| Crystal | Case | Theory | Remark | Result |
|---|---|---|---|---|
| cubic BN (F-43m) with S on 3.12% of the N sites (2.7×10²¹ cm⁻³) | periodic array of neutral dopants, at the undoped r2SCAN lattice, no spin-orbit coupling | HSE06 on r2SCAN geometries | not checked against measurements | Ω_cell × rms electron–dopant matrix element Mkk′ for k and k′ 1.74 Å⁻¹ apart at 0.00 eV from the band edge 13 eV Å³ |
| a-In–Ga–Zn–O with cation ratio In:Ga:Zn = 1:4:1 | In atom (bonded to 5 O; 3.27 Å from the defect) at an O vacancy holding one H (charge -1; as H on metal; the missing O was bonded to 3 Ga; nearest metals Ga at 1.6 Å, Ga at 1.7 Å, Ga at 2.1 Å, Ga at 3.4 Å and Ga at 3.5 Å) | DFT-r2SCAN | not checked against measurements; a learned potential made the glass; metals trap two of the electrons, and in HSE06 such forms are almost never as stable as charge +1; without the cell's charged background, about 0.2 eV higher per unit of positive charge; with the core hole its sign may differ | initial-state ΔBE(In 1s) vs. the In mean in the defect-free film 0.13 eV; initial-state In 1s core-level shift (CLS) from the same atom's binding energy in the pristine structure 0.09 eV |
| a single Ir adatom at an A step (with a square microfacet) of Ag(111) | - | DFT-PBEsol | the adatom is metastable, as it's lower once it enters or rearranges the surface | relative energy of the lower-edge step site (terrace = 0) -1.242 eV |
| zinc monoselenide (ZnSe) | P_Zn, charge +1, no free-carrier scattering, 1e20 defects/cm³ | r2SCAN + T-matrix and Boltzmann transport | this method missed its lab check on dopants that give free carriers; the defect's scattering is probably a little low | LTC at 300 K with a 20 nm boundary MFP 3.01 W m-1 K-1; LTC at 300 K with a 100 nm boundary MFP 4.76 W m-1 K-1; LTC at 300 K with a 1000 nm boundary MFP 6.40 W m-1 K-1 |
| Mo(CH₂CHCHCH₂)₃ on H-precovered Mo(110) (11.4 H/nm²) | 1.75 nm² cell | r2SCAN+rVV10//rev-vdW-DF2 | the same calculation in rev-vdW-DF2 missed its lab check on clean surfaces | adsorption energy ΔE_ads (exothermic negative) -3.74 eV |
| α-aluminum(III) oxide | N_O-V_Al associate, charge -1, C1 symmetry, local vibrational mode: the only one, mainly a stretch of O-N | DFT-r2SCAN | its lab check passed, but had no case like this; may lie within the host's longitudinal optical band | isotopic shift in harmonic frequency on replacing the defect's ¹⁴N with ¹⁵N -6.3 1/cm |
| vitreous WO₃ | reaction W-O + H2O → W-OH + H-O of one molecule with one W-O bond, at one 1.69 Å bond picked as typical, with the attacked W bonded to 5 O, and the leaving O to 1 W, in the product | r2SCAN+rVV10 | a learned potential made the glass; its cells are open ones, with large voids; the attacked bond doesn't fully break | separation between the W under attack and the departing O 1.88 angstrom; W···O separation of the attacked centre and the guest molecule's O 1.93 angstrom; internuclear distance r from the transferred H to the O of the attacking molecule 2.15 angstrom; distance between the leaving O and the transferred H 0.97 angstrom |
| bond scission of adsorbed Ni(CH₃)Cl that gives NiCl* and CH₃* on the Al-terminated (100) surface of NiAl | - | harmonic transition-state theory on rev-vdW-DF2 | this method missed its lab check on barriers; the saddle has no imaginary mode on a rigid slab | decadic logarithm of the forward rate coefficient in s⁻¹ at 200 °C 8.2; decadic logarithm of the forward rate coefficient in s⁻¹ at 300 °C 9.1; decadic logarithm of the forward rate coefficient in s⁻¹ at 400 °C 9.7; 300 °C reverse rate constant per site at unit coverages, log10(k/s⁻¹) 6.8 |